crystal  space group  system  functional  remark  surface energy [J/m2]  experimental value
Ti2CN  Pmmn  (100) surface, 9.0 Å film  DFT (PBEsol)  -  3.55  -
D024 HfPd3  -  (0001) face, 11.6 Å film  PET-OMAD-S (machine-learned potential)  -  1.69  -
tetragonal In5P3As2  I-4m2, no. 119  (1 0 0) face, 8.4 Å film  PBE+D3(BJ)  doubtful: it includes the strain energy of another functional's geometry  0.74  -
rhombohedral InGaO3  R-3, no. 148  (0001) face, 18.8 Å film  vdW-DF-C09  doubtful: it includes the strain energy of another functional's geometry  1.46  -
Au  -  (1 1 0) face, 17.3 Å film  PBEsol+D3(BJ)  doubtful: it includes the strain energy of another functional's geometry  2.02  Au (Fm-3m): mean surface energy = 1.39 J/m² (polycrystal)
MnP-type PtSi  -  (0 1 0) face, 9.1 Å film  PW91  doubtful: it includes the strain energy of another functional's geometry  1.48  -
rhombohedral SnGe4STe4  R3m, no. 160  (11-20) face, 8.4 Å film  SCAN  doubtful: it includes the strain energy of another functional's geometry  0.30  -
B4N3P  Cm  (010) surface, 4.1 Å film  PET-OMat-S (machine-learned potential)  -  1.49  -
ferroselite (FeSe2)  -  (1 0 0) face, 16.5 Å film  DFT (PBEsol)  -  1.79  -
orthorhombic TiGaSb  Fdd2, no. 43  (1 0 0) face, 3.9 Å film  rev-vdW-DF2  doubtful: it includes the strain energy of another functional's geometry  1.13  -
orthorhombic Hf2CSi  Pmn21, no. 31  (1 0 0) face, 9.6 Å film  DFT (PBE)  doubtful: it includes the strain energy of another functional's geometry  1.94  -
L12 Ni3Fe  Pm-3m, no. 221  (1 1 1) face, 6.0 Å film  MACE-MPA-0 (machine-learned potential)  -  2.15  -